We ran HSE06 on r2SCAN geometries on an In atom (neighbours O at 2.10, 2.11, 2.14 and 2.14 Å; nearest metal In at 2.93 Å; 1.91 Å from the defect) at an O vacancy (charge +1; the missing O was bonded to 2 In and 1 Zn; nearest metals In at 1.9 Å, In at 1.9 Å, Zn at 2.9 Å, Zn at 3.4 Å and Ga at 3.6 Å) in amorphous InGaZnO4 (remark: a learned potential made the glass; this form is never the stable one in HSE06) and found that its spin-up minus spin-down s-electron count in the atomic PAW sphere is 0.046 electrons, its p-orbital spin population in the atom's PAW sphere is 0.078 electrons and its spin-up minus spin-down d occupation in the atom's PAW sphere is 0.015 electrons.